Computed values

MnCo2MgO6 (R3, no. 146) by r2SCAN+U → G-modulus 123 GPa, Young modulus 307 GPa
Sn2PtPdZr2 (P-4m2, no. 115) by HSE → computed energy band gap 0.79 eV
AuNaS (C2/m, no. 12) by r²SCAN → bulk elastic modulus 20 GPa
CuK3O3 (100) surface (P4_2/mnm, no. 136) by r2SCAN+U → specific surface energy 0.41 J m⁻²
SnPdTm (101) surface (Pnma, no. 62) by r²SCAN → WF 3.54 eV
SnPt6Ti (P4/mmm, no. 123) by GGA-PBEsol → magnetization M 0.00 μB/atom
AuY8P3S4 (01-12) surface (R-3m, no. 166) by r²SCAN → specific surface energy 0.79 J m⁻²
Sc2Ge2SeS4 (P-3m1, no. 164) by r²SCAN → formation energy from the elements -1.21 eV/atom
TaCoO4 (P-42_1m, no. 113) by r²SCAN → G-modulus 123 GPa, Young modulus 318 GPa
AlCo2Ge2 (P4/nmm, no. 129) by r2SCAN+rVV10 → G-modulus 64 GPa, Young modulus 168 GPa
TlYNi2O7 (Imma) by r2SCAN+U → formation energy from the elements -1.49 eV/atom
GdTaO3 (P21) by HSE06, on the structure from r2SCAN → optical dielectric constant ε∞ calculated with HSE06 6.32
RhSbSe (Pbca, no. 61), wavelength: 980, thickness: 1000, diameter: 20, bias: 1, gap: HSE06, bands: hse06 by a photodiode's simulation (drift-diffusion, with HSE06's gap and carriers and r2SCAN's spectrum) → QE at 980 nm 0.00 %, efficiency-bandwidth product 0.00 GHz
ordered InSb0.5P0.5 (I-42d, no. 122) by perturbation theory (r2SCAN) → high-frequency dielectric constant ε∞ used in the AMSET calculation 12.4
RbKLiFeF6 (F-43m) by PBEsol, at 300 K with vibrations → mean atomic volume at room temperature from the PBEsol functional with lattice vibrations 13.87 Å3/atom
SnTi2O6 (11-22) surface (P-31m, no. 162) by r²SCAN → specific surface energy 1.16 J m⁻²